Q: What does PBE0 give for an Al-on-Hf substitution complexed with a F-on-O substitution in monoclinic HfO₂ (space group P2₁/c)?
A: The complex binding energy (positive means attraction) for Al_{Hf}⁰ + F_{O}⁺ -> (Al_{Hf}-F_{O})⁺ is 0.21 eV and the complex binding energy (positive means attraction) for Al_{Hf}⁻ + F_{O}⁺ -> (Al_{Hf}-F_{O})⁰ is 0.68 eV.